First-principles data

Task: estimate the r²SCANh, of the electrons alone, at long wavelengths result for tetragonal CaAu$_2$O$_4$ (I4$_1$/a).
Answer: double refraction 0.301 and index of refraction 2.389

Q: What does PBE0, of the electrons alone, at long wavelengths give for cubic cesium perrhenate (CsReO$_4$) (F$\bar{4}$3m)?
A: The double refraction is 0.000 and the index of refraction is 1.470.

Q: What does HSE06, of the electrons alone, at long wavelengths give for monoclinic SrCdTaN$_3$ (Cc)?
A: The double refraction is 0.081 and the index of refraction is 2.288.

Task: estimate the r²SCAN, of the electrons alone, at long wavelengths result for triclinic ordered Ba$_{0.5}$Ca$_{0.5}$O$_2$ (P$\bar{1}$).
Answer: double refraction 0.128 and index of refraction 1.824